Computed values

Formula; Space group; System; Method; Remark; Result
zinc oxide (ZnO); -; ε_biax = +1.6% in the (11-20) plane; Tersoff (force field); -; "strain energy 4.795 meV atom⁻¹; mean in-plane normal stress in the tension-positive convention 4.216 GPa"
tetragonal Rb2GeF4Br2; #139; ε_biax = +0.75% in the (100) plane; PET-MAD-S 1.6+D3(BJ) (machine-learned potential); -; "strain energy 0.321 meV atom⁻¹; mean in-plane normal stress in the tension-positive convention 0.284 GPa"
monoclinic calcium zinc phosphide (CaZnP); #12; uniaxial strain ε = +2% along [010]; DFT (LDA); -; "strain energy 1.732 meV atom⁻¹; tension-positive uniaxial stress 1.429 GPa"
ZrHfNbN3; P3m1; -2.25% biaxial strain in the (0001) plane; rev-vdW-DF2; doubtful; strain energy 16.90 meV atom⁻¹
magnesium oxide (MgO); -; uniaxial strain ε = -0.8% along [110]; rigid-ion Morse (force field); -; "strain energy 0.495 meV atom⁻¹; tension-positive uniaxial stress -2.092 GPa"
SrCaI4; P2/m; +2% biaxial strain in the (100) plane; SevenNet-0+D3(BJ) (machine-learned potential); -; "strain energy 2.776 meV atom⁻¹; mean in-plane normal stress in the tension-positive convention 0.513 GPa"
tetragonal B2AsN; #115; ε_biax = +0.5% in the (001) plane; SG4; -; "strain energy 0.623 meV atom⁻¹; mean in-plane normal stress in the tension-positive convention 2.234 GPa"
L12-ordered Au3Cu; -; ε_biax = -2% in the (110) plane; DFT-r2SCAN; -; "strain energy 6.138 meV atom⁻¹; mean in-plane normal stress in the tension-positive convention -2.698 GPa"
monoclinic strontium zinc fluoride (SrZn2F6); #12; ε_biax = -2.4% in the (001) plane; SevenNet-l3i5+D3(BJ) (machine-learned potential); -; "strain energy 5.000 meV atom⁻¹; mean in-plane normal stress in the tension-positive convention -2.242 GPa"
rhombohedral Ag3TaSSe3; #160; under biaxial strain of -2.25% in the (0001) plane, other dimensions fixed; r2SCAN+D3(BJ)-ATM+SOC; -; "strain energy 4.790 meV atom⁻¹; mean in-plane normal stress in the tension-positive convention -1.244 GPa"
orthorhombic indium gallium aluminum phosphide (In2Ga4AlP7); #44; under uniaxial strain of +2% in the [100] direction, other dimensions fixed; DFT-PBEsol; -; "strain energy 3.812 meV atom⁻¹; tension-positive uniaxial stress 2.783 GPa"
wurtzite-derived Zn2PN3; -; uniaxial strain ε = -2% along [100]; DFT-r2SCAN; -; "strain energy 3.795 meV atom⁻¹; tension-positive uniaxial stress -5.818 GPa"
Nb2W5; R-3m; +1% biaxial strain in the (0001) plane; PET-MAD-S 1.6 (machine-learned potential); -; "strain energy 3.638 meV atom⁻¹; mean in-plane normal stress in the tension-positive convention 3.521 GPa"
Zn2STe; P-4m2; -0.8% uniaxial strain along [001]; DFT (LDA); -; "strain energy 0.233 meV atom⁻¹; tension-positive uniaxial stress -0.401 GPa"
NaBi2TaO6; R3; +3% biaxial strain in the (10-10) plane, other dimensions held; DFT-PBEsol; -; "strain energy 10.54 meV atom⁻¹; mean in-plane normal stress in the tension-positive convention 3.591 GPa"
tetragonal calcium silver zinc silicide (CaAgZnSi2); #119; ε_biax = +3% in the (001) plane; DFT (LDA); doubtful; strain energy 14.65 meV atom⁻¹
rhombohedral WSSe; #160; ε_biax = +0.5% in the (0001) plane; r2SCAN+D3(BJ); -; "strain energy 0.759 meV atom⁻¹; mean in-plane normal stress in the tension-positive convention 1.339 GPa"
Mg5SSeTe3; R3m; +1.6% uniaxial strain along [0001], other dimensions held; DFT-PBEsol; -; "strain energy 1.611 meV atom⁻¹; tension-positive uniaxial stress 1.089 GPa"
InAl2GaBAs5; Cm; +3% biaxial strain in the (001) plane, other dimensions held; DFT-PBEsol; -; "strain energy 19.32 meV atom⁻¹; mean in-plane normal stress in the tension-positive convention 4.476 GPa"
triclinic Tl2SiSe3; #2; under biaxial strain of -2.4% in the (001) plane, other dimensions fixed; SevenNet-0 (machine-learned potential); -; "strain energy 2.405 meV atom⁻¹; mean in-plane normal stress in the tension-positive convention -0.507 GPa"
orthorhombic ordered Sc0.75Ga0.25N; #65; ε_biax = -1% in the (010) plane; DFT-r2SCAN; -; "strain energy 2.900 meV atom⁻¹; mean in-plane normal stress in the tension-positive convention -4.214 GPa"
thortveitite-type In2Si2O7; -; uniaxial strain ε = -2% along [001]; DFT-r2SCAN; -; "strain energy 2.291 meV atom⁻¹; tension-positive uniaxial stress -3.010 GPa"
Ga3AlP2As2; R3m; +3% biaxial strain in the (11-20) plane; DFT (LDA); -; "strain energy 19.86 meV atom⁻¹; mean in-plane normal stress in the tension-positive convention 4.869 GPa"
ScAlN2; P-4m2; -2% biaxial strain in the (001) plane; SCAN; -; "strain energy 5.895 meV atom⁻¹; mean in-plane normal stress in the tension-positive convention -4.011 GPa"